Calculated properties

According to r2SCAN, InAl3AsBi3 (No. 8) (+2.4% biaxial strain in the (001) plane) has a first-shell Al bond distance (max.) of 2.823 angstrom and a perpendicular strain ε_⊥ along the (001) normal of -2.006 %.

At the PBEsol level, MgGaAlO4 (No. 74) (-1.6% uniaxial strain along [100]) shows a first-shell Al bond distance (max.) of 1.931 angstrom and an avg. transverse strain ε_T of 0.439 %.

At the PBEsol level, Bi2Al4O9 (No. 55) shows a first-shell Al bond distance (max.) of 1.941 angstrom.

At the PBEsol level, ordered Ga0.5Al1.5O3 (No. 8) (-0.8% uniaxial strain along [001]) shows a first-shell Al bond distance (max.) of 2.010 angstrom and an avg. transverse strain ε_T of 0.254 %.

According to LDA, Ga5AlP5As (No. 8) (-0.5% biaxial strain in the (001) plane) has a first-shell Al bond distance (max.) of 2.475 angstrom and a perpendicular strain ε_⊥ along the (001) normal of 0.367 %.

According to LDA, Mg3Al4 (No. 12) (-1% biaxial strain in the (001) plane) has a first-shell Al bond distance (max.) of 3.020 angstrom and a perpendicular strain ε_⊥ along the (001) normal of 0.643 %.

At the PBE level, ordered Ga0.75Al0.25P (No. 38) (+1% biaxial strain in the (001) plane) shows a first-shell Al bond distance (max.) of 2.389 angstrom and a perpendicular strain ε_⊥ along the (001) normal of -0.870 %.

At the PBEsol level, Sc4Al3N7 (Immm) shows a first-shell Al bond distance (max.) of 2.184 angstrom.